Calculated properties

We ran r2SCAN+rVV10 on a free-standing (-111) slab of monoclinic (P21/c) ZrO₂ with 6 cation layers (bare, doped with 1 Sn for Zr per 44 Å² cell, dopants in the second cation layer) (remark: not checked against measurements) and found that its dopant-induced mean bond-vector change of cation layer 1 (layers counted from the face near the dopants) is 0.03 Å, its dopant-induced mean bond-vector change of cation layer 2 (layers counted from the face near the dopants) is 0.05 Å, its dopant-induced mean bond-vector change of cation layer 3 (layers counted from the face near the dopants) is 0.01 Å, its dopant-induced mean bond-vector change of cation layer 4 (layers counted from the face near the dopants) is 0.01 Å, its dopant-induced mean bond-vector change of cation layer 5 (layers counted from the face near the dopants) is 0.00 Å and its dopant-induced mean bond-vector change of cation layer 6 (layers counted from the face near the dopants) is 0.00 Å.
When Nb on Sn's site next to a vacancy of Sn in rutile SnO2 (P42/mnm) (in its lowest form at each charge) is calculated with r²SCAN (remark: not checked against measurements), the V_rel (q = -2, EF = VBM) is 6.1 Å^3 and the relaxation volume ΔV_rel of the -2 charge state, Fermi energy at the conduction band edge is -11.0 Å^3.
When an O atom (bonded to 4 In at 2.15 to 2.33 Å) in non-crystalline In-Ga oxide of metal composition In:Ga = 3:1 (defect-free, quenched sample 7) is calculated with r2SCAN with semicore states (remark: such values missed their lab check; a learned potential made the glass; the sign means little, as η is near 1), the electric quadrupole coupling constant C_Q of the O-17 nucleus is 1.62 MHz.
When the aqueous-phase H₂O₂ oxidation of the Si(SiH₃)(OH)₂-SiH₃ cluster model of Si at its Si-Si bond (6 further explicit waters, etchant at 1 mol/L, multistep oxidation) is calculated with PBE0-D3(BJ)/SMD//B3LYP-D4 (remark: this method missed its lab check; in ωB97M-V/SMD it lies below a neighboring minimum, so is no barrier from that side), the G_rel of the Si–O bond-forming, H-transfer transition state TS1 (25 °C, zero at separated reactants) is 66.2 kJ/mol.
We ran DLPNO-CCSD(T)/CBS//B3LYP-D4 plus ωB97M-V/SMD solvation on cleavage of the Si–O bond in Si(OH)₂F-OH by OH⁻ in aqueous solution (3 further explicit waters, etchant at 1 mol/L, associative path) (remark: this method missed its lab check) and found that its G(reactant complex) − G(separated reactants) at 25 °C is -25.2 kJ/mol, its Gibbs free energy of the first transition state (Si-O bond formation) relative to the separated reactants at 25 °C is 26.9 kJ/mol, its ΔG of the adduct intermediate with respect to the separate reactants at 25 °C is -19.8 kJ/mol, its free energy at 25 °C of the transition state TS2 for Si–O cleavage with 2-fold H transfer relative to the reactants at infinite separation is 29.3 kJ/mol and its product-complex free energy at 25 °C, referenced to the free reactants is -25.5 kJ/mol.
When the gas-phase protolysis Rh(EtCp)(CO)2 + CH₃SH → Rh(CH₃S)(CO)₂ + EtCpH (EtCpH: 1-ethylcyclopentadiene) is calculated with ωB97X-D3(BJ), the newly formed Rh–S bond distance in product 1 is 2.26 Å, the Mayer's bond order for the new rhodium-sulfur bond in the first-listed product is 0.79, the Hirshfeld partial charge on the Rh atom of the first product is 0.16 e, the H-C bond length in the second product (bond formed by the reaction) is 1.11 Å and the Mayer bond order of the new H-C bond in the second product is 0.92.
We ran DD-PBE0 on HSE06 geometries on substitutional palladium in diamond (carbon) (charge +1, spin 1/2, about C3v symmetry, nucleus: Pd with 12 C at 1.85 to 2.56 Å, part of the defect, 1.86 Å from the atom with the most spin) (remark: transition-metal guests' couplings missed their lab check; the orbital term is left out, and may be large) and found that its ¹⁰⁵Pd axial hyperfine constant b (with A∥ = a + 2b) is -48.8 MHz.
When rock-salt GaN co-doped with 12.5 at.% Be and 12.5 at.% Si (cation basis) (stress-free, one quasi-random Ga36Be6Si6N48 cell) is calculated with r2SCAN+rVV10 (remark: not checked against measurements), the cell parameter a is 4.161 Å.
We ran HSE on an O vacancy with added S near the interface of orthorhombic Hf0.5Zr0.5O2(100) on amorphous SiO2 (0.7 Å into the orthorhombic Hf0.5Zr0.5O2 from interface 1) (remark: one site in one model; not checked against measurements) and found that its binding energy Eb referenced to an isolated S atom, positive for a bound state, with the defect charge unchanged at +1 is 2.23 eV, its binding energy Eb referenced to an isolated S atom, positive for a bound state, with the defect charge unchanged at 0 is 5.04 eV and its binding energy (positive if bound) relative to a free S atom (Fermi level at the CBM of orthorhombic Hf0.5Zr0.5O2) is 5.04 eV.
When the band of the O-H stretch of OH bonded to Si (the higher in wavenumber of 2 such; one mode per cell) at the reacting site after the step Zn-O-H* + HfCl4 → Zn-O-HfCl3* + HCl (earlier: ZnMe2 binds at O-H and loses Me as CH4, then H2O replaces the grafted group's Me with OH, releasing CH4) on OH-terminated α-cristobalite SiO₂(101) with 4.9 single Si-OH groups per nm² (1.6 nm² cell) is calculated with GGA-PBEsol (remark: not checked against measurements; the product may have lower forms), the infrared intensity per cell for polarization perpendicular to the surface is 45 km/mol.
We ran r2SCAN+rVV10 on an unsupported 7-cation-layer Hf₀.₅Zr₀.₅O₂ (100) slab cleaved from the antipolar Pbca phase (indexed on a 10.0 × 5.2 × 5.1 Å cell, Hf and Zr in alternate planes, bare) (remark: this method missed its lab check) and found that its percent change in the distance between cation planes 1 and 2 with respect to the bulk (counting from the side with the higher vacuum level) is -2.2 %, its percent change in the distance between cation planes 2 and 3 with respect to the bulk (counting from the side with the higher vacuum level) is 12.6 %, its percent change in the distance between cation planes 3 and 4 with respect to the bulk (counting from the side with the higher vacuum level) is -0.4 % and its percent change in the distance between cation planes 4 and 5 with respect to the bulk (counting from the side with the higher vacuum level) is 0.0 %.
We ran r2SCAN+rVV10//rev-vdW-DF2 on the splitting of surface-bound SiH₃N(CH₃)₂ into adsorbed SiH₂N(CH₃)₂ and one hydrogen adatom on the silicon-terminated (112) face of tetragonal MoSi₂ precovered with 14.5 fluorine atoms per square nanometer (1.24 nm² cell) (remark: the same calculation in rev-vdW-DF2 missed its lab check on clean surfaces' barriers; the surface itself rearranges; the layer has a lower arrangement that the search missed; the barrier may be too high, as the path starts above the reactants' lowest state; the layer rearranges into a higher form than its reference, and a lower one may exist; may include a further rebuilding of the surface) and found that its transition-state energy relative to the adsorbed reactant is 1.17 eV.
We ran r2SCAN molecular dynamics on one impact of a neutral 35 eV Ar atom on molybdenum (110) with 0.5 monolayer of adsorbed oxygen in threefold hollow sites, forming a (2×1) superstructure (incident along the normal, aimed at a point 0.1 Å from the highest atom, which is O, on a line that passes 0.10 Å from O 1.1 Å above the top and 1.65 Å from Mo at the top, slab at 0 K) (remark: one trajectory, not a mean) and found that its final kinetic energy of the remaining atoms after 351 fs is 7.85 eV, its ΔPE at the last time step (351 fs) is 15.02 eV and its dissipated energy E_diss from damping that mimics the surrounding solid (end of run, 351 fs) is 9.73 eV.
When magnesium incorporated on the zinc sublattice in zinc blende ZnTe (neutral, 1e20 defects/cm³) is calculated with PBEsol (partly with r2SCAN force constants) + T-matrix and Boltzmann transport (remark: the same calculation in r2SCAN missed its lab check; the change in the bonds probably reaches beyond the atoms calculated), the mean phonon-defect scattering rate at 0.5 THz (force-constant perturbation only) is 0.041 ns⁻¹, the mean phonon-defect scattering rate at 1 THz (force-constant perturbation only) is 2.1 ns⁻¹, the mean phonon-defect scattering rate at 1.5 THz (force-constant perturbation only) is 28 ns⁻¹ and the mean phonon-defect scattering rate at 2 THz (force-constant perturbation only) is 11 ns⁻¹.
When an H atom (of a hydroxyl; nearest O at 0.972 and 2.20 Å; its O has In at 2.12 Å (which has 6 O), Ga at 2.17 Å (6 O), In at 2.52 Å (4 O)) at interstitial H (charge -1; as a hydroxyl; nearest metals In at 2.5 Å, Ga at 2.7 Å, In at 2.8 Å, In at 2.8 Å and Ga at 2.9 Å) in non-crystalline In-Ga oxide of metal composition In:Ga = 2:1 is calculated with HSE06 on r2SCAN geometries (remark: such values missed their lab check, which had only other elements; a learned potential made the glass; it may ionize in a larger cell; metals trap two of the electrons, and in HSE06 such forms are almost never as stable as charge +1; includes a lasting rearrangement of the glass), the C_Q (e²qQ/h) of ²H is 0.282 MHz and the EFG tensor asymmetry is 0.03.
When the aqueous cleavage of the Si-Si bond of Si(OH)3-Si(GeH3)3 (a cluster model of SiGe) by HF (3 further explicit waters, etchant at 1 mol/L, associative path) is calculated with r2SCAN-D4/SMD//B3LYP-D4 (remark: this method missed its lab check), the product-complex free energy at 25 °C, referenced to the free reactants is -94.4 kJ/mol.
When a defect pair of a vacant nitrogen site and sulfur incorporated on the nitrogen sublattice in wurtzite gallium nitride (P6₃mc) (charge +1, spin 1/2, about C1 symmetry, nucleus: Ga with 2 N at 1.95 Å, 1 S at 2.34 Å and 1 Ga at 2.62 Å, 3.16 Å from the atom with the most spin) is calculated with PBEsol on HSE06 geometries (remark: the isotropic part lacks core polarization), the ⁶⁹Ga isotropic hyperfine coupling is 900 MHz and the dipolar hyperfine coupling T(⁶⁹Ga) (A∥ = A_iso + 2T) is 32.9 MHz.
When an O-vacancy defect close to the Al₂O₃-on-In₀.₅Ga₀.₅As(001) interface (In₀.₅Ga₀.₅As termination: As) (1.8 Å into the amorphous Al2O3 from interface 1, the upper As-terminated (001) face of In0.5Ga0.5As against Al2O3, at a site bonded to 4 Al, Fermi level at the VBM of In0.5Ga0.5As, against O2 molecules) is calculated with HISS (remark: one site in one model; not checked against measurements), the formation energy of the defect with charge q = 0 is 6.61 eV, the formation energy of the defect with charge q = -1 is 8.07 eV and the formation energy of the defect with charge q = -2 is 9.14 eV.
We ran r²SCAN on an O atom (bonded to 3 In and 1 Zn; 3.76 Å from the defect) at an O vacancy with one H 3.4 Å away (charge -1; as H on metal; the missing O was bonded to 3 In and 1 Zn; the metals nearest to the vacant site are Zn at 1.6 Å, In at 1.9 Å, In at 1.9 Å, In at 2.8 Å and In at 3.4 Å) in amorphous In-Zn oxide (In:Zn = 1:1) (remark: such values missed their lab check; a learned potential made the glass; it may ionize in a larger cell; metals trap two of the electrons, and in HSE06 such forms are almost never as stable as charge +1) and found that its electric quadrupole coupling constant C_Q of the O-17 nucleus is -1.78 MHz and its EFG tensor asymmetry is 0.42.
When the reaction of SiH₃N(CH₃)₂ with CH₃CH(CH₃)OH to form SiH₃OCH(CH₃)₂ and HN(CH₃)₂ in the gas phase is calculated with PW6B95-D3(BJ)//ωB97X-D3(BJ), the H(products) − H(reactants) at 298 K is -41.1 kJ/mol.
We ran LAK ΔSCF on r2SCAN geometries on a Zn atom (neighbours O at 1.91, 1.99 and 2.07 Å; H at 1.62 Å; nearest metal Zn at 2.74 Å; 1.62 Å from the defect) at interstitial H (charge -1; as H on metal; nearest metals Zn at 1.6 Å, Zn at 1.7 Å, Zn at 2.0 Å, Zn at 2.6 Å and Zn at 3.4 Å) in non-crystalline In-Zn oxide of metal composition In:Zn = 1:3 (remark: not checked against measurements; a learned potential made the glass; usually not the lowest form at this charge; without the cell's charged background, about 0.2 eV higher per unit of positive charge) and found that its zinc 2p core-level binding energy minus its mean value in the film without defects is -0.13 eV.
When polar orthorhombic (Pca21) HfO₂ with Ce on 12.5% of the cation sites ((111) film at +2% biaxial strain, one quasi-random Hf28Ce4O64 cell, uniform polarization reversal with the polar and spacer layers swapping roles) is calculated with HSE06 on r2SCAN+rVV10 geometries (remark: not checked against measurements; may be too low, as this method's own top may lie elsewhere; another path to the same state is lower), the switching barrier Eb is 20.1 meV per formula unit.
When C substituting for Si at the metastable form of the coincidence interface of Si-terminated NiSi2(111) with O-terminated α-quartz SiO2(0001) (one solute atom per 0.88 nm², matched at 7:4 surface cells, rotated by 19.1°, SiO2 strained by 2.4% and 2.4%) is calculated with r²SCAN (remark: not checked against measurements; an idealized interface, with no sites tried inside the SiO2; the partner has distorted; the clean interface may be only metastable; a lower, rearranged form isn't counted; may depend strongly on the coverage; the conductor would break within itself first; the fracture surfaces are metastable; the bare oxygen-rich face may have a lower form), the free-surface segregation energy from its most stable form, off the lattice sites beside an empty Si site, in bulk NiSi2 (negative if bound) (solute on the NiSi2 fracture surface) is -2.83 eV.
We ran RPBE//r2SCAN+rVV10 on the removal of one surface atom as RhBr4(g) on initially bare Rh(100), after adsorbing 10.5 Br per nm² (1.15 nm² cell) (remark: not checked against measurements; a rebuilt layer, which a real surface needn't reach; an upper bound; its electronic state is in doubt; r2SCAN+rVV10's magnetism here may be an artefact) and found that its energy of removal at the most favourable site found, using surface ligands where any are needed is -0.15 eV.
When a polar Pca2_1 HfO₂(001) slab between the Hf faces of two HfN(111) electrodes shorted together (8 cation planes thick, rock-salt HfN strained to fit the film, abrupt single-domain model, polarization counted from cubic fluorite) is calculated with PBEsol on r2SCAN+rVV10 geometries (remark: the same calculation in HSE06 missed its lab check; the electrode is strained by up to 5.8%), the electron Schottky barrier height with polarization pointing away from the interface is 0.92 eV, the conduction-band offset from the electrode Fermi level (P toward the interface) is 1.63 eV, the Φp (P pointing away from the interface) is 3.50 eV and the EF − EV at the interface that the polarisation points towards is 2.79 eV.
We ran r²SCAN on a Zn atom (bonded to 4 O; 3.89 Å from the defect) at an O vacancy (charge +2; the missing O was bonded to 1 Ga and 2 Zn; nearest metals Zn at 2.3 Å, Zn at 2.6 Å, Ga at 2.9 Å, Zn at 3.1 Å and Zn at 3.1 Å) in non-crystalline Ga-Zn oxide of metal composition Ga:Zn = 1:2 (remark: not checked against measurements; a learned potential made the glass; without the cell's charged background, about 0.2 eV higher per unit of positive charge; with the core hole its sign may differ) and found that its Zn 1s BE shift (initial state only) vs. mean Zn BE of the defect-free film is -0.32 eV and its initial-state Zn 1s core-level binding energy shift relative to the same atom in the defect-free structure is 0.01 eV.
We ran rev-vdW-DF2 on the SiHI₂ adsorbate on the Si termination of Mo₃Si(110) with an existing CO adlayer (3.0 CO nm⁻²) (1.35 nm² cell) and found that its net QTAIM charge on the adsorbate is -0.22 e, its adsorption-induced work function shift Δφ is -0.21 eV and its maximum harmonic vibrational wavenumber of the adsorbate is 2068 cm-1.
We ran LAK with a full core hole on r2SCAN geometries on an O atom (neighbours Ga at 1.84 Å (which has 4 O), Zn at 2.04 Å (3 O), Zn at 2.06 Å (4 O), Zn at 2.10 Å (5 O); 2.65 Å from the defect) at an O vacancy (charge 0; the missing O was bonded to 1 Ga and 2 Zn; nearest metals Ga at 1.5 Å, Zn at 1.6 Å, Zn at 2.5 Å, Ga at 3.2 Å and Ga at 3.5 Å) in non-crystalline Ga-Zn oxide of metal composition Ga:Zn = 5:1 (1 eV broadening, energy scale calibrated to ZnO's measured peak) (remark: such values missed their lab check; a learned potential made the glass) and found that its oxygen K-edge XAS onset (0.25 Mb cross-section threshold) is 532.17 eV, its O K-edge XAS centroid (528–548 eV) is 538.42 eV, its energy of the 1st of 5 peaks in the oxygen K-edge X-ray absorption spectrum is 533.6 eV, its O K-edge photoabsorption peak location (no. 2 of 5) is 535.2 eV, its O K-edge absorption peak energy (3rd of 5 peaks) is 538.1 eV and its position of the 4th of 5 absorption peaks at the O K edge is 541.4 eV.
When V_O+H near the SiO₂/4H-SiC polar-face interfaces (5.0 Å into the amorphous SiO2 from interface 1, the Si face, (0001), of 4H-SiC against SiO2) is calculated with r²SCAN (remark: one site in one model; one charge is only metastable; the same calculation in HSE06 missed its lab check), the 0/-1 CTL referenced to the 4H-SiC VBM is 2.78 eV.
We ran HSE06 on r2SCAN geometries on a recoil event initiated on the phosphorus sublattice of cubic GaP (gallium phosphide) (F-43m) (bonded to 4 Ga, 144-atom cell at 0 K, kicked along [0.17 -1 0.01], 48° from pointing at a bonded neighbour, on a line that passes 1.6 Å from the Ga atom 4.2 Å ahead, one trajectory after a recoil of 17.2 eV) (remark: not checked against measurements) and found that its stored energy E_stored of the displacement damage after structural relaxation is 7.83 eV.
When the Langmuir–Hinshelwood step HCOOH* + F* → HCOO* + HF* on the (211) surface of Ir precovered with 12.8 F per nm² (1.09 nm² cell) is calculated with optB88-vdW//rev-vdW-DF2 (remark: not checked against measurements; the layer rearranges into a higher form than its reference, and a lower one may exist; an adsorbed state may be short-lived), the reaction energy E_rxn, non-interacting separate adsorbates is 0.27 eV.
We ran GGA-PBEsol on Mn replacing Ni at the Σ11 (113)[1-10] STGB in fluorite-structure NiSi₂ (one solute atom per 0.72 nm²) (remark: not checked against measurements) and found that its energy of the solute at its most stable segregation site minus that on a substitutional site in bulk NiSi₂ is 0.47 eV.